Simulation summary

Crystal & Space group & System & Functional & Remark & Result & experiment \\
\hline
Pt2GeSi & P21/m & - & PBEsol & - & electronic DOS in a window of about ±0.2 eV centered on the Fermi energy 0.246 states/eV per atom & - \\
ordered In₀.₅Ga₀.₅Se & Cm, monoclinic & two-dimensional structure, 2 ML & PBE+D3(BJ) & - & nearest-neighbor distance averaged over all atoms 2.535 Å; z_max − z_min of the atomic positions 13.50 Å; mean interlayer spacing ⟨d⟩ 8.192 Å & - \\
Cs4Bi3Cl3 & Cm & - & r2SCAN & - & E_f -1.2 eV atom⁻¹ & - \\
tetragonal AgGaS₂(110) & - & 7.9-Å-thick slab & AM05 & doubtful: it includes the strain energy of another functional's geometry & surface energy per unit area 0.4 J m⁻² & - \\
ordered Ge₀.₈Si₀.₂ & C2/m, monoclinic & - & PBE & - & lattice parameter a 13.37 Å; b-axis lattice constant 4.038 Å; unit-cell parameter c 9.869 Å; ρ 4.569 g/cm3; nearest-neighbor distance averaged over all atoms 2.444 Å; β (conventional cell) 119.6 ° & - \\
α-quartz SiO2 & P3221 & - & SevenNet-l3i5 (machine-learned potential) & - & E_f -2.8 eV atom⁻¹ & formation enthalpy -911.5 kJ/mol (low-temperature quartz, 298 K) \\
In₃Ga₂Al₃N₈ & Pm, monoclinic & - & r2SCAN & - & lattice parameter a 5.760 Å; b-axis lattice constant 3.271 Å; unit-cell parameter c 10.58 Å; β (conventional cell) 90.07 ° & - \\
ordered Hf₀.₆Zr₀.₄N & C2/m, monoclinic & O substituting for N (next to 6 Hf), 1/15 substitution & PBEsol & doubtful: it includes the strain energy of another functional's geometry & substitution energy E_sub -0.9 eV & - \\
ordered In₀.₅Ga₀.₅As(100) & Pmn2₁, orthorhombic & 12.4-Å-thick slab & PBEsol & - & electron affinity χ 4.1 eV & - \\
CoNiAl₂(100) & P2₁, monoclinic & 4.6-Å-thick slab & optB88-vdW & - & electron work function 4.5 eV & - \\
BiCuSeO & P4/nmm & (100) surface, 5.8 Å film & PW91 & - & electron work function 3.9 eV & - \\
TiNiSi-type MnCoSi(010) & - & 7.2-Å-thick slab & LDA & - & total magnetic moment per atom 1.2 μ_B/atom & - \\
Ag₂S(010) & Cmcm, orthorhombic & 11.1-Å-thick slab & PBE & - & VBM depth below vacuum 5.5 eV & - \\
VAl & P6̄m2, hexagonal & - & PBEsol & - & electronic DOS in a window of about ±0.4 eV centered on the Fermi energy 0.793 states/eV per atom & - \\
Ga2AlN2P & P3m1 & O substituting for N (site 4 of 4), 1 in 12 & PBE & - & electronic DOS in a window of about ±0.4 eV centered on the Fermi energy 0.100 states/eV per atom & - \\
Sb₂S₃ & Pnma, orthorhombic & - & LDA & doubtful: it includes the strain energy of another functional's geometry & E_f -0.4 eV atom⁻¹ & formation enthalpy -36 kcal/mol (298 K) \\
MgCl₂ & Pmma, orthorhombic & two-dimensional structure, 1L & LDA & - & electron affinity χ 3.4 eV & - \\
α-GaF₃(101̄0) & - & 4.3-Å-thick slab & HSE06@PBE & - & computed band gap 6.6 eV & bulk GaF3 (R-3c): band gap 9.8 eV \\
ilmenite-type ZnSiO3 & R-3 & - & PBE & - & C44 20.10 GPa; VRH Poisson's ratio 0.352 & - \\
IrWO5 & Amm2 & Mo substituting for W, 1 in 4 & PBE & - & electronic DOS in a window of about ±0.4 eV centered on the Fermi energy 0.308 states/eV per atom & - \\
ordered Ba₀.₅Sr₀.₅ & Pm3̄m, cubic & - & PET-OMAD-S (machine-learned potential) & - & compression modulus 10 GPa & - \\
Na₂Li₂TaNb₃O₁₂ & R3, rhombohedral & - & LDA & - & compression modulus 121 GPa & - \\
CaBeZnGe₂ & P4/nmm, tetragonal & - & PBE & doubtful: it includes the strain energy of another functional's geometry & E_f -0.3 eV atom⁻¹ & - \\
SnSi₄C₃Ge₂(112̄0) & P3m1, trigonal & 6.9-Å-thick slab & PBEsol & - & surface energy per unit area 0.8 J m⁻² & - \\